First-principles data

Formula; Case; Functional; Remark; Result
interstitial H in non-crystalline In-Ge oxide of metal ratio In:Ge = 5:1; n = 18 electron-trap sites, E_F = E_CBM; DD-PBE0; "a learned potential made the glass; not checked against measurements"; percentage of sites with q = +1 as the lowest-energy charge state 100 %
interstitial hydrogen in amorphous indium tin zinc oxide (In:Sn:Zn = 4:1:1); n = 18 electron-trap sites, E_F = E_CBM; HISS; "a learned potential made the glass; not checked against measurements"; percentage of sites with q = +1 as the lowest-energy charge state 100 %
one H substituting for O in amorphous In-Hf-Zn oxide (In:Hf:Zn = 3:1:2); n = 12 electron-trap sites, E_F = E_CBM; HISS; "a learned potential made the glass; not checked against measurements"; "percentage of sites with q = +1 as the lowest-energy charge state 58 %; percentage of sites with q = -1 as the lowest-energy charge state 42 %"
one H substituting for O in amorphous In-Al-Zn oxide (In:Al:Zn = 3:1:2); n = 12 electron-trap sites, E_F = E_CBM; HISS; "a learned potential made the glass; not checked against measurements"; percentage of sites with q = +1 as the lowest-energy charge state 100 %
interstitial H in non-crystalline In-Y oxide of metal ratio In:Y = 5:1; n = 12 electron-trap sites, E_F = E_CBM; HSE06 (relaxed in HSE06); "a learned potential made the glass; not checked against measurements"; percentage of sites with q = +1 as the lowest-energy charge state 100 %
H interstitial in amorphous InGaZnO4; n = 62 electron-trap sites, E_F = E_CBM; HSE06 (relaxed in HSE06); a learned potential made the glass; percentage of sites with q = +1 as the lowest-energy charge state 100 %
interstitial H in amorphous In-Sb oxide (In:Sb = 5:1); 12 sampled sites that can trap electrons, Fermi level at the conduction band minimum; HSE06; "a learned potential made the glass; not checked against measurements"; percentage of sites with q = +1 as the lowest-energy charge state 100 %